formula & system & functional & remark & work function of the uncoated surface [eV] \\
\hline
clean NiAl(110) surface & ordered monolayer of the thiol C6H6S (R-SH → RS* + ½ H2, R = phenyl), packing density 4.33 molecules/nm², 2 per supercell & optB88-vdW on rev-vdW-DF2 geometries & not checked against measurements; noisy by about 0.05 eV & 4.88 \\
bare Ir(111) & ordered monolayer of the phosphonic acid C6H7O3P (R-PO(OH)2 → RPO3H* + ½ H2, R = phenyl), 4.49 molecules per nm², 2 per cell & BEEF-vdW on rev-vdW-DF2 geometries & not checked against measurements & 5.72 \\
bare Au(111) & ordered monolayer of the alkyne C8H6 (R-C≡CH → RCC* + ½ H2, R = phenyl), 3.92 molecules per nm², 2 per cell & optB88-vdW on rev-vdW-DF2 geometries & not checked against measurements; noisy by about 0.05 eV; without the herringbone reconstruction & 5.51 \\